First-principles data

ωB97X-D3(BJ) gives gaseous Co(CO)(NO)(OH2)⁺ (doublet, cation of: aqua(carbonyl)(nitrosyl)cobalt) a Hirshfeld charge q(Co) of 0.37 e, a CO ligand charge (Hirshfeld) of 0.19 e, a Hirshfeld charge on the nitrosyl ligand of 0.15 e, a Hirshfeld charge on the aqua ligand of 0.29 e, a Co Hirshfeld spin population of 1.85 and a Hirshfeld spin population on the carbonyl ligand of 0.00.